Computed values

Er1 H2 O4 Y1 (Pm, #6); r2SCAN; energy separation between the two highest valence bands 0.37 eV
Ag1 Ca1 I1 Se1 (R-3m, #166); r²SCAN+rVV10; energy separation between the two highest valence bands 0.00 eV
Ag3 Co1 F6 (Immm, #71); r²SCAN+U; energy separation between the two highest valence bands 0.00 eV
Cs3MoS3 (C2/m); r²SCAN+rVV10; energy separation between the two highest valence bands 0.00 eV
Be17 Ca12 O29 (F-43m, #216); r2SCAN; energy separation between the two highest valence bands 0.44 eV
Cl6 Cs4 Mg1 (R-3c, #167); r²SCAN+rVV10; energy separation between the two highest valence bands 0.00 eV
Er3 Ga1 S6 (Cmc2₁, #36); r2SCAN; energy separation between the two highest valence bands 0.06 eV
Cu1 Pb1 Se3 Sm1 (Cmcm, #63); r²SCAN+rVV10; energy separation between the two highest valence bands 0.00 eV